DFT results

Calculations on In2LuAlSe4S2 in P1 with DFT (LDA) (remark: doubtful: it includes the strain energy of another functional's geometry) yield a mixing energy relative to In₂LuAlS₆ and In₂LuAlSe₆ in the R3 structure of 7.635 meV per atom.
Calculations on triclinic In₂LuAlSe₅S in No. 1 with DFT (LDA) (remark: doubtful: it includes the strain energy of another functional's geometry) yield a mixing energy relative to In₂LuAlS₆ and In₂LuAlSe₆ in the R3 structure of 0.495 meV per atom.